According to HISS+SOC, BaIrO$_{6}$Rh [P312, trigonal] (under uniaxial strain of +0.5% in the [0001] direction) (remark: doubtful) has a computed band-gap energy of 0.3 eV.

According to G0W0+BSE, AlMgN$_{3}$Si [P2$_{1}$, monoclinic] has a refractive index at λ = 589 nm from the Bethe–Salpeter equation of 2.042.

According to HSE06, B$_{2}$BaO$_{3}$S$_{3}$Zr [P1, triclinic] (remark: doubtful) has a m$_{h}$* (harmonic average over directions) of 2.778 m_e.

At the PET-OMat-S (machine-learned potential) level, C3GeSi6 [R3m] shows a V/N of 14 Å³/atom.

At the r2SCAN+rVV10 level, FeHf$_{2}$MnRu$_{4}$ [I4/mmm, tetragonal] (constrained to the Ta$_{2}$MnFeRu$_{4}$ lattice) shows a near-Fermi-level density of states (DOS, window half-width ≈ 0.2 eV) of 0.522 states/eV per atom, a degree of spin polarisation around E$_{F}$ of 63.54 % and a max. atomic spin moment m$_{s}$ of 3.637 μ_B.

According to r²SCAN, GeLa$_{2}$MgO$_{6}$ [R$\bar{3}$, rhombohedral] (under uniaxial strain of +1% in the [11$\bar{2}$0] direction) (remark: doubtful: the cells may differ in a second way, such as a distortion that only some of them made, so their differences needn't come from the stated change) has a min. O–1NN distance of 1.897 Å.

At the evGW0@r2SCAN level, AlLi$_{2}$O$_{4}$Sc [I$\bar{4}$2m, tetragonal] shows a computed direct band gap of 7.891 eV.

At the SevenNet-0 (machine-learned potential) level, AgKO$_{3}$SZn$_{3}$ [Cm, monoclinic] shows a compression modulus of 46 GPa.